Crystal & Case & Theory & Remark & Activation energy of the defect's diffusivity (charge +1, 100 to 400 °C) [eV] & Log10 of the diffusivity's Arrhenius prefactor in cm²/s (charge +1, 100 to 400 °C) \\
\hline
a-In-W-O (In:W = 14:1) containing an H_i defect & simulation cell of 156 atoms, sample ID 1 & HSE06 (relaxed in HSE06) + transition-state theory with r²SCAN prefactors & a learned potential made the glass; the activation energy is too high, to judge by measurements & 1.26 & -2.0 \\